When a CuTiSi2(100) slab [P4/nmm] (top layer CuTiSi2, then CuTiSi2) is calculated with r2SCAN, the work function is 4.58 eV.

We ran r2SCAN on a Ga4Pt2MgSc(102) slab [Amm2] (top layer Sc, then Ga) and found that its work function is 3.84 eV.

We ran r2SCAN on a CdNi4Pr(111) slab [F-43m] (top layer half a layer of Cd, then 3 Ni) and found that its work function is 4.15 eV.

We ran r2SCAN on a GaZr3N(001) slab [Cmcm] (top layer Zr, then N) and found that its work function is 3.44 eV.

When the (100) surface of IrO2 [P42/mnm] (ending in O over Ir) is calculated with r2SCAN, the work function is 6.15 eV.

We ran r2SCAN on an Al2Li3(01-12) slab [R-3m] (top layer Li, then Al) and found that its work function is 3.31 eV.

We ran r2SCAN on a Sn3In3Mg2(001) slab [Pmmm] (top layer 2 Sn, then MgIn) and found that its work function is 4.36 eV.

When a CuZr3(100) slab [P4/mmm] (top layer ZrCu, then 2 Zr) is calculated with r2SCAN, the work function is 3.49 eV.

We ran r2SCAN+rVV10 on an Al2Sr5As6(010) slab [Pbam] (top layer Sr, then Sr and As) and found that its work function is 1.83 eV.

When a Ga3Fe2(10-10) slab [P-3m1] (top layer Ga, then FeGa) is calculated with r2SCAN, the work function is 4.46 eV.

We ran r2SCAN on the (101) surface of Nb4CoSi [P4/mcc] (ending in 2 Nb over CoSi) and found that its work function is 4.09 eV.

When a NiLaSb(10-10) slab [P6_3/mmc] (top layer half a layer of La, then NiSb) is calculated with r2SCAN, the work function is 1.71 eV.

When a Cu7Mn(110) slab [Fm-3m] (top layer 4 Cu, then MnCu3) is calculated with r2SCAN, the work function is 4.54 eV.

When a Nb7P4(001) slab [C2/m] (top layer Nb, then Nb and P) is calculated with r2SCAN, the work function is 3.42 eV.

When a SnAu3Sb2(101) slab [I4/mmm] (top layer half a layer of Sn, then Au) is calculated with r2SCAN, the work function is 4.55 eV.

When a GaMg3Sr(10-1) slab [P2_1/m] (top layer Sr, then Mg) is calculated with r2SCAN, the work function is 2.36 eV.

We ran r2SCAN on the (100) surface of half-Heusler MnNiSb [F-43m] (ending in MnSb over Ni) and found that its work function is 4.26 eV.

We ran r2SCAN on a CuEuO2(10-11) slab [R-3m] (top layer half a layer of Eu, then O) and found that its work function is 2.25 eV.

We ran r2SCAN on a NiTh2B10(100) slab [Pbam] (top layer half a layer of ThB2, then ThB2) and found that its work function is 3.03 eV.

When a MnNbP(100) slab [Pnma] (top layer Mn, then P) is calculated with r2SCAN, the work function is 3.79 eV.

We ran r2SCAN on a CdPt3(110) slab [Cmmm] (top layer PtCd, then 2 Pt) and found that its work function is 4.81 eV.

We ran r2SCAN on a FeMn3Si4(01-12) slab [R3] (top layer half a layer of Si, then MnSi and Mn) and found that its work function is 4.44 eV.

We ran r2SCAN on an Al2Pt3Sr(0001) slab [P6/mmm] (top layer SrAl2, then 3 Pt) and found that its work function is 3.87 eV.

We ran r2SCAN on a Zn3PdTi8(001) slab [P4/mmm] (top layer Ti, then Ti, Zn, Ti and Ti) and found that its work function is 3.57 eV.